DFT results

We ran r2SCAN on B_Ga at the Sb core of the 30° Shockley partial dislocation in GaSb (F-43m, #216) (Burgers vector 1/6⟨112⟩, line along ⟨110⟩, glide plane (111), core structure: glide set, with its core atoms paired along the line, one defect per 17.3 Å of line) and found that its distance from B to its nearest atom (at the core, charge 0) is 2.32 Å, its Löwdin charge of B (at the core, charge 0) is -0.63 e, its distance of its best site from the core's centre (charge 0) is 7.4 Å and its excess Voronoi volume of its best site in the clean core (charge 0) is -2.6 %.